First-principles data

## an In vacancy near the interface of amorphous Al2O3 on bixbyite In2O3(001), 3.7 Å into the bixbyite In2O3 from interface 1
HSE06 results
remark: one site in one model; this method missed its lab check
transition level above valence band of bixbyite In2O3 (+1/0): 0.85 eV
transition level above valence band of bixbyite In2O3 (0/-2): 1.86 eV
transition level above valence band of bixbyite In2O3 (0/-3): 1.82 eV